Simulation summary

| formula | space group | system | functional | remark | result |
|---|---|---|---|---|---|
| the gas-phase dissociative ionization e⁻ + BMeF2 → BMeF + F⁺ + 2 e⁻ | - | - | ωB97M-V//ωB97X-D3(BJ) | not checked against measurements | thermochemical threshold at 0 K 24.87 eV |
| otherwise H-covered 4H-SiC(0001) | - | reaction SiHCl3(g) → SiHCl2* + Cl* (dissociative adsorption) at two neighbouring top atoms (bare Si and bare Si), 0.98 nm² cell | rev-vdW-DF2//r2SCAN+rVV10 | not checked against measurements; its electronic state is in doubt | reaction energy relative to the separated reactants -2.92 eV |
| polar orthorhombic (Pca21) HfO2 with Ta on 6.25% of the cation sites and N on 3.12% of the anion sites | - | stress-free, one quasi-random Hf30Ta2O62N2 cell | r2SCAN+rVV10 | - | theoretical density 10.590 g/cm³; effective polar phonon wavenumber 312 cm^-1 |
| Ga(CH₃)₃ + SiH(CH₃)₃ → GaH(CH₃)₂ + Si(CH₃)₄ (gas-phase ligand exchange) | - | - | ωB97X-D3(BJ) | - | singlet TS entropy relative to isolated reactants (T = 298 K, p = 1 bar) -189.4 J/(mol K); ΔZPE‡ (singlet, relative to separated reactants) 9.9 kJ/mol |
| amorphous Ga-Zn mixed oxide with a molar Ga-to-Zn ratio of 1:5 | - | Ga atom (bonded to 4 O; 3.65 Å from the defect) at an O vacancy holding one H (charge +1; as H on metal; the missing O was bonded to 1 Ga and 3 Zn; nearest metals Zn at 1.5 Å, Zn at 2.1 Å, Zn at 2.1 Å, Ga at 2.4 Å and Zn at 3.4 Å) | r2SCAN | not checked against measurements; a learned potential made the glass; without the cell's charged background, about 0.2 eV higher per unit of positive charge; with the core hole its sign may differ | initial-state Ga 1s core-level binding energy shift relative to the Ga average in the defect-free film -0.45 eV; Ga 1s binding energy shift without final-state effects, relative to the same atom in the absence of the defect 0.08 eV |
| MoO + Br⁺ + 2e⁻ channel in the electron ionization of gas-phase MoOBr | - | - | ωB97M-V//ωB97X-D3(BJ) | not checked against measurements | thermochemical threshold at 0 K 15.74 eV |
| gas-phase reaction Rh(Me-amd)(C2H4)2 → Rh(C2H4)2 + Me-amd | - | Me-amd: N,N'-dimethylacetamidinato | a collision-limit estimate on ωB97M(2)//PBE0-D3(BJ) | not checked against measurements; far from the other functionals | upper-bound log10 k(p→∞) at 200 °C, with k in s⁻¹ -19.1; upper-bound log10 k(p→∞) at 300 °C, with k in s⁻¹ -12.3; upper-bound log10 k(p→∞) at 400 °C, with k in s⁻¹ -7.6 |
| the aqueous cleavage of the Ga-O bond of GaF2(H2O)-OGa(OH)2(H2O) (a cluster model of Ga2O3) by HF2⁻ | - | 3 further explicit waters, etchant at 1 mol/L, a path on which the metal first binds the new group | ωB97M-V/SMD//B3LYP-D4 | this method missed its lab check; the metal has fewer neighbors than in many solids, so may react far more easily than its film; the metal may hold too few waters; ωB97M-V's barriers on metals are below measured ones; forms with a further bridge, which can be much lower, were left out | gas-phase electronic contribution to the activation free energy at 25 °C -43.9 kJ/mol; continuum solvation contribution to ΔG‡ at 25 °C 84.5 kJ/mol; ZPE correction to the activation free energy at 25 °C -4.7 kJ/mol; thermal enthalpy contribution to the Gibbs free energy of activation at 25 °C -0.6 kJ/mol; entropic contribution (−TΔS‡) to the Gibbs free energy of activation at 25 °C -1.2 kJ/mol |
| monolayer NbOI₂ in the NbOI₂-type structure | - | at +2% strain along the metal-oxygen chain axis with the other axis held, in a form with no polar shift, on the polar form's lattice | r2SCAN | not checked against measurements | E_rel (reference: polar structure) 193.88 meV per 8-atom cell |
| H-precovered InN(0001) | - | reaction GaCH3(g) → GaCH3* (adsorption of a growth species), H on three top atoms in four, 1.30 nm² cell | RPBE//r2SCAN+rVV10 | not checked against measurements | energy of the adsorbed system relative to the separated surface and adsorbate -1.65 eV |
| interstitial H₂ molecule in amorphous In-Ga-Zn oxide (In:Ga:Zn = 1:3:2) | - | mean over sites beside voids, Fermi level at the conduction band minimum, against H2 gas | HSE06 | a learned potential made the glass; not checked against measurements | formation energy E_f of the intact H₂ molecule with charge 0 0.23 eV |
| initially clean, siloxane-capped alpha-quartz SiO₂(0001) after adsorption of 7.0 × 10¹⁴ HF molecules/cm² | - | 1.44 nm² cell | r2SCAN+rVV10 | a rebuilt layer, which a real surface needn't reach | mean Bader charge of lifted surface Si bonded to 2 F from the added atoms, before modification 3.35 e; ⟨q_Bader⟩ after modification, lifted surface Si bonded to 2 added F 3.38 e; mean d(Si–O) of intact back bonds before modification (lifted surface Si bearing 2 added F) 1.604 Å; mean d(Si–O) of intact back bonds after modification (lifted surface Si bearing 2 added F) 1.598 Å |
| Ca-substituted polar orthorhombic HfO₂ with Ca on 3.12% of cation sites and 1.56% of the O sites vacant to compensate it | - | (111) film at +3% biaxial strain, one quasi-random Hf31CaO63 cell | LDA | not checked against measurements | a-axis lattice parameter 5.243 Å; lattice constant b 5.046 Å; unit-cell dimension along the c axis 5.060 Å |
| TaN | P6̄m2 | freestanding 0.72-nm-thick (0001)-oriented thin film, 5 atomic layers, both faces Ta-terminated, with 6.7 Cl atoms/nm² adsorbed in an ordered layer on the top face | r2SCAN | this method missed its lab check on elements' work functions | WF (avg. of top and bottom faces) 4.69 eV |
| reaction GeH(NH₂)₃⁺(g) → GeH(NH₂)₂⁺(g) + NH₂(g) | - | - | ωB97M-V//ωB97X-D3(BJ) | not checked against measurements | energy of dissociation at 0 K 1.33 eV |
| Ca and Ti co-doped wurtzite GaN (8.33% and 8.33% of cation sites, respectively) | - | (0001) film at -2% biaxial strain, one quasi-random Ga40Ca4Ti4N48 cell, single domain | r2SCAN | the same calculation in r2SCAN+rVV10 missed its lab check | substrate-clamped piezoelectric constant d33,f in the out-of-plane direction 2.40 pm/V |